Calculated properties

HSE06 predicts that a Si vacancy near the interface of nitridated SiO<sub>2</sub> with the polar faces of 4H-SiC (3.2 Å into the 4H-SiC from interface 1, the Si face, (0001), of 4H-SiC against nitrided SiO2, at a site bonded to 4 C) (remark: one site in one model; a metastable level; the defect moves or rebonds away from this site; a broken-symmetry spin state; this method missed its lab check) has an ε(0/-1) − E<sub>VBM</sub>, 4H-SiC of 2.21 eV, a thermodynamic charge-transition level ε(0/-1) below the conduction-band minimum of 4H-SiC of 0.93 eV, a 0/-1 trap level above the valence band edge of amorphous SiO<sub>2</sub> of 4.73 eV and an E<sub>CBM</sub>(a-SiO<sub>2</sub>) − ε(0/-1) of 2.74 eV.